Computed values

A neutral Sb vacancy in tetragonal BaCaSb (#129) (24 atoms per supercell) was studied in DFT (r2SCAN), where its mean outward shift of the defect site's first shell of neighbours equals 0.018 Å and its largest shift of a host atom equals 0.069 Å.

A neutral S vacancy (site 3 of 3) in hexagonal MoVS3Te (#187) (36 atoms per supercell) was studied in r2SCAN+D3(BJ), where its mean outward shift of the defect site's first shell of neighbours equals 0.350 Å and its largest shift of a host atom equals 1.398 Å.

Within DFT-PBEsol, a neutral O vacancy (site 6 of 6) in monoclinic CuGaSn3O8 (#8) (26 atoms per supercell) is found to have a mean outward shift of the defect site's first shell of neighbours of 0.025 Å and a largest shift of a host atom of 0.323 Å.

A neutral Fr vacancy in cubic Fr2SiCl6 (#225) (36 atoms per supercell) was studied in DFT (r2SCAN), where its mean outward shift of the defect site's first shell of neighbours equals 0.026 Å and its largest shift of a host atom equals 0.038 Å.

Within DFT (r2SCAN), a neutral F vacancy (site 3 of 3) in Na3AlF6 (P21/c) (40-atom cell) is found to have a mean outward shift of the defect site's first shell of neighbours of 0.003 Å and a largest shift of a host atom of 0.041 Å.

Within DFT-PBEsol, a neutral Si-on-Sn antisite (site 2 of 2) in Sn2Si5CGe6 (P1) (28-atom cell) is found to have a mean outward shift of the defect site's first shell of neighbours of -0.205 Å and a largest shift of a host atom of 0.398 Å.

Within DFT (r2SCAN), a neutral Pd vacancy (site 2 of 2) in triclinic Pd2F5 (#2) (28 atoms per supercell) is found to have a mean outward shift of the defect site's first shell of neighbours of 0.229 Å and a largest shift of a host atom of 0.531 Å.

A neutral S-on-Te antisite defect in orthorhombic Cd2HgS2Te (#44) (30 atoms per supercell) was studied in DFT (r2SCAN), where its mean outward shift of the defect site's first shell of neighbours equals -0.212 Å and its largest shift of a host atom equals 0.239 Å.

Within DFT (r2SCAN), a neutral Mg vacancy (site 1 of 2) in trigonal MgCO3 (#150) (45 atoms per supercell) is found to have a mean outward shift of the defect site's first shell of neighbours of 0.135 Å and a largest shift of a host atom of 0.138 Å.

A neutral Fe vacancy (next to 11 Fe and 3 Sn) in trigonal Fe5Sn (#164) (36 atoms per supercell) was studied in DFT-PBEsol, where its mean outward shift of the defect site's first shell of neighbours equals -0.073 Å and its largest shift of a host atom equals 1.110 Å.

Within DFT (r2SCAN), a neutral Si vacancy (site 2 of 5) in tetragonal ordered Ge0.2Si0.8 (#119) (50 atoms per supercell) is found to have a mean outward shift of the defect site's first shell of neighbours of -0.104 Å and a largest shift of a host atom of 0.112 Å.

A neutral Pt vacancy in tetragonal Tl2PtCl5Br (#107) (36 atoms per supercell) was studied in hybrid DFT (HSE06), where its mean outward shift of the defect site's first shell of neighbours equals -0.227 Å and its largest shift of a host atom equals 2.007 Å.

A neutral Ti-on-Al antisite (next to 8 Al, 2 Ti and 2 W) in TiNb2WAl12 (Cmm2) (48-atom cell) was studied in DFT (r2SCAN), where its mean outward shift of the defect site's first shell of neighbours equals -0.007 Å and its largest shift of a host atom equals 0.051 Å.

A neutral Se vacancy (site 3 of 5) in Nb2W2S3Se5 (Pm) (24-atom cell) was studied in r2SCAN+D3(BJ), where its mean outward shift of the defect site's first shell of neighbours equals -0.154 Å and its largest shift of a host atom equals 0.207 Å.

A neutral Ti-on-Mg antisite defect in hexagonal MgTi5 (#187) (24 atoms per supercell) was studied in DFT (r2SCAN) (remark: doubtful: the cell, or its vacuum, may be too small for this result), where its mean outward shift of the defect site's first shell of neighbours equals -0.045 Å.

Within DFT (r2SCAN), a neutral Ge vacancy in MoGeO4 (I41md) (24-atom cell) is found to have a mean outward shift of the defect site's first shell of neighbours of 0.206 Å and a largest shift of a host atom of 0.320 Å.

Within DFT (r2SCAN), a neutral Ga vacancy in tetragonal Ag2GaGeTe4 (#82) (32 atoms per supercell) is found to have a mean outward shift of the defect site's first shell of neighbours of -0.174 Å and a largest shift of a host atom of 0.358 Å.

Within DFT (r2SCAN), a neutral W-on-Nb antisite defect in orthorhombic NbWRuCo5 (#25) (32 atoms per supercell) is found to have a mean outward shift of the defect site's first shell of neighbours of -0.028 Å and a largest shift of a host atom of 0.032 Å.

Within DFT-PBEsol, a neutral In vacancy (site 2 of 6) in triclinic In6AlSb7 (#1) (28 atoms per supercell) is found to have a mean outward shift of the defect site's first shell of neighbours of -0.476 Å and a largest shift of a host atom of 0.627 Å.

A neutral Zn vacancy in cubic ZnGaBi (#216) (24 atoms per supercell) was studied in DFT (r2SCAN), where its mean outward shift of the defect site's first shell of neighbours equals -0.119 Å and its largest shift of a host atom equals 0.215 Å.

Within DFT (r2SCAN), a neutral Cu vacancy in tetragonal BaMgCu (#129) (24 atoms per supercell) is found to have a mean outward shift of the defect site's first shell of neighbours of 0.044 Å and a largest shift of a host atom of 0.075 Å.

Within DFT (r2SCAN), a neutral Ag vacancy in hexagonal Ba2AgAuAs2 (#187) (24 atoms per supercell) is found to have a mean outward shift of the defect site's first shell of neighbours of 0.003 Å and a largest shift of a host atom of 0.107 Å.

A neutral Pb vacancy in Pb2AuI7 (P-1) (30-atom cell) was studied in DFT (r2SCAN), where its mean outward shift of the defect site's first shell of neighbours equals 0.058 Å and its largest shift of a host atom equals 0.935 Å.

A neutral Li vacancy in trigonal Rb2LiAlH6 (#164) (60 atoms per supercell) was studied in DFT (r2SCAN), where its mean outward shift of the defect site's first shell of neighbours equals 0.129 Å and its largest shift of a host atom equals 0.131 Å.